- 4H-silicon carbide, Tc$_\text{Si}$ defect, 4H polytype, charge 0, spin 1/2, on the quasi-cubic site of Si, about C1 symmetry, nucleus: Si with 4 C at 1.87 to 1.89 Å, 3.12 Å from the atom with the most spin: hybrid DFT (HSE06) spin density integrated over the atom's Voronoi cell 0.014 electrons, atomic s spin population ρ$_s$ (PAW sphere) 0.004 electrons, N$_p$↑ − N$_p$↓ in the atom's PAW sphere 0.008 electrons, d-orbital spin population in the atom's PAW sphere 0.001 electrons
- corundum (aluminium oxide), Os$_\text{Al}$ defect, charge 0, spin 1/2, about C3 symmetry, nucleus: Os with 6 O at 2.02 to 2.04 Å, part of the defect and with the most spin: DD-PBE0 on HSE06 geometries spin density integrated over the atom's Voronoi cell 0.795 electrons
- wurtzite zinc(II) oxide, Re$_\text{Zn}$ defect, charge +2, spin 3/2, about Cs symmetry, nucleus: Re with 5 O at 1.92 to 2.09 Å, part of the defect and with the most spin: hybrid DFT (HSE06) spin density integrated over the atom's Voronoi cell 2.245 electrons, atomic s spin population ρ$_s$ (PAW sphere) 0.039 electrons, N$_p$↑ − N$_p$↓ in the atom's PAW sphere 0.041 electrons, d-orbital spin population in the atom's PAW sphere 2.187 electrons
- HfSiO$_4$ (hafnium orthosilicate) in I4$_1$/amd, Ni$_\text{Hf}$ defect, charge 0, spin 1, about C1 symmetry, nucleus: Hf with 8 O at 2.08 to 2.29 Å, 3.28 Å from the atom with the most spin: PBEsol on HSE06 geometries spin density integrated over the atom's Voronoi cell 0.001 electrons
- hexagonal lanthanum(III) oxide in P$\bar{3}$m1, Ge$_\text{La}$ defect, charge 0, spin 1/2, about C3v symmetry, nucleus: La with 7 O at 2.34 to 2.78 Å, 6.65 Å from the atom with the most spin: PBEsol on HSE06 geometries (remark: this charge is never the stable one) spin density integrated over the atom's Voronoi cell 0.001 electrons
- 2H-aluminum nitride, Hf$_\text{Al}$–Ge$_\text{Al}$ complex, charge -1, spin 1/2, about Cs symmetry, nucleus: Hf with 4 N at 2.00 to 2.23 Å and 1 Ge at 2.59 Å, part of the defect and with the most spin: hybrid DFT (HSE06) spin density integrated over the atom's Voronoi cell 0.369 electrons, atomic s spin population ρ$_s$ (PAW sphere) 0.002 electrons, N$_p$↑ − N$_p$↓ in the atom's PAW sphere 0.004 electrons, d-orbital spin population in the atom's PAW sphere 0.279 electrons
- baddeleyite-type hafnium dioxide, Ta$_\text{Hf}$–La$_\text{Hf}$ complex, charge +1, spin 1/2, about C1 symmetry, nucleus: La with 7 O at 2.29 to 2.42 Å, part of the defect, 2.35 Å from the atom with the most spin: r²SCAN on HSE06 geometries spin density integrated over the atom's Voronoi cell 0.025 electrons
- HfZrO$_4$ (HZO) in Pc, Y$_\text{Hf}$–Sc$_\text{Hf}$ complex, polar orthorhombic phase, Hf and Zr in alternate (001) planes, charge -1, spin 1/2, about C1 symmetry, nucleus: Sc with 7 O at 2.05 to 2.32 Å, part of the defect, 2.05 Å from the atom with the most spin: DD-PBE0 on HSE06 geometries (remark: this charge is never the stable one) spin density integrated over the atom's Voronoi cell -0.016 electrons
- ZrSiO4 in I41/amd, N on O's site next to Y on Zr's site, charge 0, spin 1, about Cs symmetry, nucleus: Si with 3 O at 1.58 to 1.60 Å and 1 N at 1.78 Å, 1.78 Å from the atom with the most spin: hybrid DFT (HSE06) spin density integrated over the atom's Voronoi cell 0.001 electrons, atomic s spin population ρ$_s$ (PAW sphere) -0.006 electrons, N$_p$↑ − N$_p$↓ in the atom's PAW sphere -0.015 electrons, d-orbital spin population in the atom's PAW sphere 0.004 electrons
- alpha-quartz SiO2 in P3221, Hf on Si's site next to S on O's site, charge +1, spin 1/2, about C1 symmetry, nucleus: Si with 3 O at 1.60 Å and 1 S at 2.13 Å, 2.13 Å from the atom with the most spin: PBEsol on HSE06 geometries spin density integrated over the atom's Voronoi cell 0.009 electrons
- diamond cubic silicon, Pt$_\text{Si}$–Bi$_\text{Si}$ complex, charge 0, spin 1/2, about Cs symmetry, nucleus: Bi with 3 Si at 2.62 to 2.63 Å and 1 Pt at 2.65 Å, part of the defect, 2.65 Å from the atom with the most spin: r²SCAN on HSE06 geometries (remark: the ground state is unsure) spin density integrated over the atom's Voronoi cell 0.131 electrons
- monoclinic ZrO2 in P21/c, F on O's site next to Ti on Zr's site, charge 0, spin 1/2, on the O site with 3 Zr at a mean 2.09 Å, about C1 symmetry, nucleus: Zr with 7 O at 2.07 to 2.26 Å, 3.41 Å from the atom with the most spin: DD-PBE0 on HSE06 geometries spin density integrated over the atom's Voronoi cell 0.004 electrons
- zinc-blende gallium(III) phosphide, H$_\text{i}$–Cd$_\text{Ga}$ complex, charge -1, spin 1/2, about C3v symmetry, nucleus: Ga with 4 P at 2.36 to 2.37 Å, 2.97 Å from the atom with the most spin, mean of 3 alike: DD-PBE0 on HSE06 geometries (remark: this charge is never the stable one) spin density integrated over the atom's Voronoi cell 0.006 electrons
- beta-silicon nitride, P$_\text{Si}$–Ge$_\text{Si}$ complex, charge 0, spin 1/2, about C1 symmetry, nucleus: P with 4 N at 1.57 to 1.67 Å, part of the defect, 3.07 Å from the atom with the most spin: hybrid DFT (HSE06) (remark: this charge is never the stable one) spin density integrated over the atom's Voronoi cell 0.050 electrons, atomic s spin population ρ$_s$ (PAW sphere) 0.007 electrons, N$_p$↑ − N$_p$↓ in the atom's PAW sphere 0.021 electrons, d-orbital spin population in the atom's PAW sphere 0.018 electrons
- cubic yttrium(III) oxide in Ia$\bar{3}$, N$_\text{O}$–Hf$_\text{Y}$ complex, charge -1, spin 1/2, on the Y site with 6 O at a mean 2.28 Å, about C1 symmetry, nucleus: Y with 6 O at 2.24 to 2.38 Å, 3.81 Å from the atom with the most spin: DD-PBE0 on HSE06 geometries spin density integrated over the atom's Voronoi cell 0.129 electrons
- zinc-blende gallium(III) arsenide, Au$_\text{Ga}$ defect, charge +1, spin 3/2, about C3v symmetry, nucleus: Au with 4 As at 2.51 to 2.53 Å, part of the defect and with the most spin: r²SCAN on HSE06 geometries (remark: the ground state is unsure) spin density integrated over the atom's Voronoi cell 0.424 electrons
- zinc-blende indium(III) phosphide in F$\bar{4}$3m, C$_\text{P}$–C$_\text{P}$ complex, charge +1, spin 1/2, about Cs symmetry, nucleus: P with 4 In at 2.55 to 2.57 Å, 2.55 Å from the atom with the most spin, mean of 2 alike: r²SCAN on HSE06 geometries (remark: this charge is never the stable one) spin density integrated over the atom's Voronoi cell 0.044 electrons
- rutile SnO2 in P42/mnm, Rh on Sn's site, charge 0, spin 1/2, about D2h symmetry, nucleus: Rh with 6 O at 1.97 to 2.01 Å, part of the defect and with the most spin: hybrid DFT (HSE06) spin density integrated over the atom's Voronoi cell 0.720 electrons, atomic s spin population ρ$_s$ (PAW sphere) 0.003 electrons, N$_p$↑ − N$_p$↓ in the atom's PAW sphere 0.002 electrons, d-orbital spin population in the atom's PAW sphere 0.707 electrons
- sinoite (disilicon dinitride oxide), C$_\text{N}$–B$_\text{Si}$ complex, charge -1, spin 1/2, about C1 symmetry, nucleus: Si with 1 O at 1.63 Å, 2 N at 1.72 to 1.75 Å and 1 C at 1.81 Å, 1.81 Å from the atom with the most spin: hybrid DFT (HSE06) spin density integrated over the atom's Voronoi cell 0.025 electrons, atomic s spin population ρ$_s$ (PAW sphere) -0.005 electrons, N$_p$↑ − N$_p$↓ in the atom's PAW sphere -0.004 electrons, d-orbital spin population in the atom's PAW sphere 0.012 electrons
- α-germanium, V$_\text{Ge}$–Sb$_\text{Ge}$ complex, at the measured lattice, charge -1, spin 1, about C3v symmetry, nucleus: Ge with 4 Ge at 2.45 to 2.50 Å, 2.5 Å from the atom with the most spin, mean of 6 alike: PBEsol on HSE06 geometries (remark: the ground state is unsure; probably depends on the cell's size) spin density integrated over the atom's Voronoi cell 0.046 electrons
- tetragonal SrTiO3 in I4/mcm, Pd on Ti's site, charge -2, spin 1, about Ci symmetry, nucleus: Pd with 6 O at 2.12 Å, part of the defect and with the most spin: PBEsol on HSE06 geometries (remark: some of the distortion may be the host's own) spin density integrated over the atom's Voronoi cell 1.190 electrons
- anatase titania in I4$_1$/amd, Ni$_\text{Ti}$ defect, charge -2, spin 1, about D2d symmetry, nucleus: Ti with 6 O at 1.86 to 2.03 Å, 2.99 Å from the atom with the most spin, mean of 4 alike: hybrid DFT (HSE06) spin density integrated over the atom's Voronoi cell 0.001 electrons, d-orbital spin population in the atom's PAW sphere 0.001 electrons